DFT results

crystal & case & method & remark & a$_{iso}$(¹⁴N) [MHz] & axial part b of the ¹⁴N hyperfine interaction (A∥ = a$_{iso}$ + 2b) [MHz] \\
\hline
wurtzite aluminum nitride & Sc$_{\mathrm{Al}}$–N$_{\mathrm{i}}$ pair, charge +2, spin 1/2, about Cs symmetry, nucleus: N with 4 Al at 1.84 to 1.91 Å, 3.02 Å from the atom with the most spin, mean of 2 alike & r²SCAN on HSE06 geometries & in a test radical the isotropic part was over 25% off the all-electron value & 2.72 & 1.06 \\